Computed values

RbPbIClBr (Pmmm) was studied in PBEsol, where its directionally averaged hole effective mass (harmonic mean) equals 0.129 mₑ.
Within revPBE+D3(BJ), Si$_2$Bi$_3$PO$_{14}$ (P1) (remark: doubtful) is found to have a directionally averaged hole effective mass (harmonic mean) of 3.340 mₑ.
Within PBEsol, ordered MgS$_{0.875}$Se$_{0.125}$ (P3m1) is found to have a directionally averaged hole effective mass (harmonic mean) of 0.709 mₑ.
Within PBE, Ba$_2$BiVO$_6$ (I4/m) is found to have a directionally averaged hole effective mass (harmonic mean) of 0.346 mₑ.
ordered Cd$_{0.5}$Zn$_{0.5}$S (P3m1) (+1% biaxial strain in the (0001) plane) was studied in PBEsol, where its directionally averaged hole effective mass (harmonic mean) equals 0.393 mₑ, its energy relative to the unstrained structure equals 1.366 meV atom⁻¹ and its average of the two in-plane principal stresses (tension taken as positive) equals 1.128 GPa.
Within rev-vdW-DF2, lead zirconate (P4mm) is found to have a directionally averaged hole effective mass (harmonic mean) of 0.588 mₑ.
Within LDA, Ga$_7$N$_2$P$_3$As$_2$ (Cm) is found to have a directionally averaged hole effective mass (harmonic mean) of 0.130 mₑ.
Within LDA, Ga2AlB3N6 (R3) (at 1.5 GPa) is found to have a directionally averaged hole effective mass (harmonic mean) of 1.125 mₑ.
SbSBr (Pnma) (+2.4% biaxial strain in the (100) plane) was studied in LDA (remark: doubtful), where its directionally averaged hole effective mass (harmonic mean) equals 0.776 mₑ.
InB$_2$N$_3$ (Fmm2) was studied in LDA (remark: doubtful), where its directionally averaged hole effective mass (harmonic mean) equals 1.028 mₑ.
Within PBEsol, Ti$_2$SiGeO$_8$ (Immm) (+1% biaxial strain in the (001) plane) is found to have a directionally averaged hole effective mass (harmonic mean) of 1.660 mₑ, an energy relative to the unstrained structure of 3.706 meV atom⁻¹ and an average of the two in-plane principal stresses (tension taken as positive) of 6.656 GPa.
ordered Hg$_{0.5}$Zn$_{0.5}$S (P3m1) was studied in r2SCAN, where its directionally averaged hole effective mass (harmonic mean) equals 0.304 mₑ.
ordered Hf$_{0.6}$Zr$_{0.4}$S$_2$ (C2/m) was studied in PBE+D3(BJ), where its directionally averaged hole effective mass (harmonic mean) equals 0.647 mₑ.
ordered Cd$_{0.5}$Zn$_{0.5}$Te (R3m) was studied in GLLB-SC, where its directionally averaged hole effective mass (harmonic mean) equals 0.209 mₑ.
Within PBEsol, SrMgSe$_2$ (R-3m) is found to have a directionally averaged hole effective mass (harmonic mean) of 0.340 mₑ, a polycrystalline shear modulus in the Voigt-Reuss-Hill approximation of 30.36 GPa, a polycrystalline Young's modulus (Hill) of 76.72 GPa, a stiffness matrix element C11 of 89.92 GPa and a stiffness matrix element C12 of 35.28 GPa.
Within r2SCAN, In4GaAs2P3 (I-4m2) is found to have a directionally averaged hole effective mass (harmonic mean) of 0.124 mₑ.
Within PBE, HfSiC$_2$ (P6$_3$mc) (+1.6% biaxial strain in the (0001) plane) is found to have a directionally averaged hole effective mass (harmonic mean) of 0.560 mₑ.
cesium germanium chloride (Pm-3m) (on the lattice of CsGeBr3) was studied in SCAN, where its directionally averaged hole effective mass (harmonic mean) equals 0.173 mₑ.
Within vdW-DF-C09, MgSc2SiO6 (P-6m2) is found to have a directionally averaged hole effective mass (harmonic mean) of 1.642 mₑ.
Within WC, CsMgF3 (Pm-3m) (-1.5% uniaxial strain along [111]) is found to have a directionally averaged hole effective mass (harmonic mean) of 1.209 mₑ.
Within rev-vdW-DF2, ZrSnS2Se2 (P-3m1) (remark: doubtful: the gap is so narrow that the bands may be inverted) is found to have a directionally averaged hole effective mass (harmonic mean) of 0.513 mₑ.
BaPO$_3$ (P2$_1$/c) was studied in r2SCAN, where its directionally averaged hole effective mass (harmonic mean) equals 3.026 mₑ.
Li$_2$GaInO$_4$ (C2/m) was studied in LDA (remark: doubtful), where its directionally averaged hole effective mass (harmonic mean) equals 1.259 mₑ.
HfSi$_3$C$_4$ (P3m1) was studied in GFN1-xTB (tight binding) (remark: doubtful), where its directionally averaged hole effective mass (harmonic mean) equals 2.366 mₑ.
zirconium tetrafluoride (Ccce) (at 6 GPa) was studied in PBE+D3(BJ) (remark: doubtful), where its directionally averaged hole effective mass (harmonic mean) equals 2.752 mₑ.
Within PBE+D3(BJ), ordered W$_{0.75}$Mo$_{0.25}$Se$_2$ (Pmm2) (+1.5% biaxial strain in the (010) plane) is found to have a directionally averaged hole effective mass (harmonic mean) of 0.797 mₑ, an energy relative to the unstrained structure of 6.021 meV atom⁻¹ and an average of the two in-plane principal stresses (tension taken as positive) of 3.257 GPa.
InAl$_3$P$_2$As$_2$ (Pmm2) (-1.6% uniaxial strain along [100]) was studied in PBEsol+D3, where its directionally averaged hole effective mass (harmonic mean) equals 0.247 mₑ.
Within PBEsol, GaAlPSb (I212121) (+5.4% shear strain between [100] and [001]) (remark: doubtful: the gap is so narrow that the bands may be inverted) is found to have a directionally averaged hole effective mass (harmonic mean) of 0.138 mₑ.
Within PBEsol, SrHfO3 (Imma) is found to have a directionally averaged hole effective mass (harmonic mean) of 2.157 mₑ.
Within PBEsol, RbK5Cl6 (C2/m) (+2.25% biaxial strain in the (100) plane, other dimensions held) is found to have a directionally averaged hole effective mass (harmonic mean) of 1.671 mₑ, an energy relative to the unstrained structure of 3.314 meV atom⁻¹ and an average of the two in-plane principal stresses (tension taken as positive) of 0.818 GPa.
HfPtS$_2$Se$_2$ (Imm2) was studied in PBE (remark: doubtful), where its directionally averaged hole effective mass (harmonic mean) equals 1.265 mₑ.
When unstrained TiO2 (anatase, I41/amd) is measured, the hole mass is 0.8 m_e. Within PBE, brookite TiO2 (Pbca) (-3% uniaxial strain along [010]) is found to have a directionally averaged hole effective mass (harmonic mean) of 1.587 mₑ, an energy relative to the unstrained structure of 5.526 meV atom⁻¹ and a σ$_{uniaxial}$ (tensile > 0) of -5.095 GPa.